First-principles data

AgZnF6 (#163) / r2SCAN / K/G: 1.68 / vl: 4.02 km s⁻¹ / transverse sound velocity: 2.32 km s⁻¹ / average sound speed v_avg: 2.57 km s⁻¹ / Debye temperature (ΘD): 330 K / κL,min: 0.90 W/(m·K)
Hf2ON2 (P1) / r2SCAN / compression modulus: 224 GPa